Calculated properties

## (0001)-oriented RhPd3As8 surface in R-3, #148, 6.9 Å thick layer
hybrid DFT (HSE06) results
remark: doubtful: the cells may differ in a second way, such as a distortion that only some of them made, so their differences needn't come from the stated change
density of states within about 0.2 eV of the Fermi energy: 0.370 states/eV per atom

## TiNbNi2Zn2 in P-3m1, (10-10) surface, 14.7 Å film
DFT (PBEsol) results
density of states within about 0.2 eV of the Fermi energy: 0.750 states/eV per atom

## (001)-oriented LuSn2 surface in Cmcm, #63, 8.5 Å thick layer
r2SCAN+SOC results
density of states within about 0.2 eV of the Fermi energy: 0.527 states/eV per atom

## (010)-oriented TiRu6Si5 surface in Cmmm, #65, 18.7 Å thick layer
DFT (r2SCAN) results
density of states within about 0.2 eV of the Fermi energy: 0.261 states/eV per atom

## La2Al2Se in R-3m
r2SCAN+D4 results
density of states within about 0.2 eV of the Fermi energy: 0.418 states/eV per atom

## (10-10)-oriented La2Cu3Al surface in P6_3/mmc, #194, 9.6 Å thick layer
r2SCAN+SOC results
density of states within about 0.2 eV of the Fermi energy: 0.634 states/eV per atom

## (11-20)-oriented Ir3Co surface in R-3m, #166, 6.7 Å thick layer
hybrid DFT (HSE06) results
density of states within about 0.2 eV of the Fermi energy: 0.463 states/eV per atom
degree of spin polarisation around E_F: 14.42 %
maximum site-projected spin moment: 2.395 μ_B

## (110)-oriented rock-salt NpS surface, 9.6 Å thick layer
DFT (PBEsol) results
density of states within about 0.2 eV of the Fermi energy: 3.362 states/eV per atom
degree of spin polarisation around E_F: 84.89 %
maximum site-projected spin moment: 3.590 μ_B

## (10-11)-oriented Nb7Rh6 surface in R-3m, #166, 13.3 Å thick layer
DFT (r2SCAN) results
density of states within about 0.2 eV of the Fermi energy: 1.038 states/eV per atom

## Sc6AgTe2 in P-62m, (10-10) surface, 6.7 Å film
r2SCAN+rVV10 results
density of states within about 0.2 eV of the Fermi energy: 1.317 states/eV per atom

## (110)-oriented Hf2CrIn surface in P4/mmm, #123, 4.6 Å thick layer
TASK results
remark: doubtful
density of states within about 0.2 eV of the Fermi energy: 0.977 states/eV per atom

## (10-11)-oriented BaFe2H6 surface in P6/mmm, #191, 12.3 Å thick layer
hybrid DFT (HSE06) results
density of states within about 0.2 eV of the Fermi energy: 0.037 states/eV per atom
degree of spin polarisation around E_F: 88.29 %
maximum site-projected spin moment: 2.903 μ_B

## MgRuGa, (110)-oriented slab, roughly 14 Å in thickness, outermost Ga sites occupied by Sn
DFT (r2SCAN) results
density of states within about 0.2 eV of the Fermi energy: 0.654 states/eV per atom

## Rh8Pt in I4/mmm, (110) surface, 11.4 Å film
r2SCAN+SOC results
density of states within about 0.2 eV of the Fermi energy: 1.431 states/eV per atom

## rock-salt InAs in Fm-3m
r2SCAN+SOC results
density of states within about 0.2 eV of the Fermi energy: 0.537 states/eV per atom
⟨v_F⟩: 7.719 10⁵ m/s

## (11-20)-oriented MgScPd4Sn2 surface in R-3m, #166, 6.8 Å thick layer
hybrid DFT (HSE06) results
remark: doubtful
density of states within about 0.2 eV of the Fermi energy: 0.409 states/eV per atom